YRh₂B₂C (space group I4/mmm, No. 139), r2SCAN-optimized geometry | DFT (r2SCAN) | ρ₀λ product along a (constant mean free path approximation): 12.6 ×10⁻¹⁶ Ω m² | ρλ along the c axis at constant λ: 15.4 ×10⁻¹⁶ Ω m² | resistivity × mean free path (constant MFP, based on direction-averaged conductivity): 13.4 ×10⁻¹⁶ Ω m²
molybdenum phosphide (MoP) (space group P6̄m2, No. 187), suspended (0001)-oriented film, 0.8 nm in thickness,, 5 atomic layers, Mo-terminated on both sides, ordered O adlayer of 5.5 atoms/nm² on the top surface, T = 300 K, transport along [112̄0] | PBEsol on rescaled r2SCAN geometries (remark: not checked against measurements; for the clean film: functionals differ widely on its moments) | fraction of the adsorbate-free film's ballistic conductance along the same lattice direction: 0.590
Cl substituting for Co at the coincidence interface of Si-terminated CoSi2(111) with two sheets of graphene, 1 solute atom/1.10 nm², supercell matching 3:7 surface cells, rotation θ = 10.9°, ε(graphene) = 0.1%, 0.1% | r2SCAN+rVV10 (remark: the same calculation in r2SCAN missed its lab check; an idealized interface, with no sites tried inside the graphene) | segregation-induced change in the ideal work of separation per solute atom left on the graphene side (Rice-Wang, negative = embrittling): 1.89 eV | change in the work of separation per area (solute on the graphene fracture surface): 0.28 J/m²
t-Hf₀.₅Zr₀.₅O₂ (101) slab in vacuum (P42/nmc, 5 cation layers), indexed with a = 3.6 Å, b = 3.6 Å, c = 5.2 Å, alternating Hf/Zr planes, -3% in-plane biaxial strain, unpassivated | one-shot HSE06 on r2SCAN+rVV10 orbitals and geometries (remark: not checked against measurements; the k-mesh can miss a band edge) | bulk-based EA of the positively polarized surface: 1.94 eV | electron affinity χ of the negatively poled surface, referenced to the bulk conduction band minimum: 2.49 eV
the reaction CH3OH* → CH2OH* + H* on Mo(111) | r2SCAN+rVV10//rev-vdW-DF2 (remark: the same calculation in rev-vdW-DF2 missed its lab check) | activation barrier relative to the adsorbed reactant: 0.86 eV | ETS − E(gas-phase reactant): -0.17 eV
α-SnO (space group P4/nmm), vacancy of O next to a vacancy of Sn, charge 0, atom: Sn with 4 O at 2.13 to 2.47 Å, 4.3 Å from the defect | PBEsol ΔSCF on r2SCAN geometries (remark: such values missed their lab check, which had only other elements) | Sn 3d XPS chemical shift relative to the defect-free host: 0.11 eV
gas-phase dissociation SbH2Et⁺ → SbH2⁺ + C2H5 | ωB97M-V//ωB97X-D3(BJ) (remark: not checked against measurements) | E_diss at 0 K: 2.37 eV
gaseous CoHF, name: fluorohydridocobalt | ωB97X-D3(BJ) | distance between the cobalt and hydrogen atoms: 1.575 angstrom | distance between the cobalt and fluorine atoms: 1.770 angstrom | ∠F–Co–H: 180 °